Computed values

formula & case & theory & mean travel of the anions relative to the cations [Å] & effective charge of an anion over its travel [e] \\
\hline
wurtzite AlN with Mg on 16.7% of the cation sites and Ta on 8.33% of the cation sites & (0001) film at +1% biaxial strain, one quasi-random Al36Mg8Ta4N48 cell, uniform polarization reversal through the layered hexagonal structure & r2SCAN+rVV10 & 1.114 & -3.04 \\